1. SrAlSi (P-6m2), Cd substituting for Al, 1 in 8: LAK (remark: doubtful: it includes the strain energy of another functional's geometry) ΔE_sub 0.34 eV
2. intermetallic TaCo₂Al (#123), Cu_{Co} defect, 25% Cu: PBEsol lattice parameter a 2.783 Å, c-axis length 6.582 Å, avg. dopant–NN distance (13 neighbors) 2.684 Å, relative change in mean atomic volume 2.177 %
3. fcc Hf(110) slab, 18.7 Å film: PBEsol average nearest-neighbor distance 3.063 Å, separation of the film's two opposite outermost atomic planes 16.90 Å, shortest interatomic distance 2.981 Å
4. intermetallic AgCuAl(100) slab (#44), 7.6 Å film: r²SCAN DOS near E_F (about ±0.2 eV) 0.242 states/eV per atom